Calculated properties

Crystal & Case & Theory & Remark & Base-10 logarithm of the Mo(110)-to-hydroxylated-Si$_3$N$_4$ uptake rate ratio at 150 °C & Base-10 logarithm of the Mo(110)-to-hydroxylated-Si$_3$N$_4$ uptake rate ratio at 250 °C & Base-10 logarithm of the Mo(110)-to-hydroxylated-Si$_3$N$_4$ uptake rate ratio at 350 °C \\
\hline
bare Mo(110) vs. β-Si$_3$N$_4$(0001), σ(OH) = 6.0 nm⁻², σ(NH) = 6.0 nm⁻² & initial uptake of bis(tert-butylimido)bis(dimethylamido)molybdenum with no inhibitor, P$_{prec}$ = 10 Pa & transition-state theory on r2SCAN+rVV10 (no better than guessing on published processes) & this method missed its lab check on sticking probabilities; first steps on ideal surfaces, not a film's selectivity; the slab has a lower form; this approach missed its lab check on selectivity; uptake on Mo(110) may be too high & 0.0 & 0.3 & 1.3 \\